Simulation summary

Ag2 Nb1 Zr3 [P4/mmm, #123] by r²SCAN -> formation energy from the elements 0.0 eV/atom
C2 Hf1 N1 Ti2 [P3m1, #156] by MACE-MPA-0 (machine-learned potential) -> formation energy from the elements -1.2 eV/atom